First-principles data

| compound | space group | method | remark | result |
|---|---|---|---|---|
| OsMn | Pm-3m | r²SCAN | - | largest atomic moment 3.26 μB; magnetisation 1.31 T; size of the spin polarisation at Fermi level 81 %; lead of parallel spins over the best other order 72.5 meV per magnetic atom |
| Mg3B2N4(001) slab | Ccce | r²SCAN | perhaps lowered by a distortion | surface energy 0.87 J/m2 |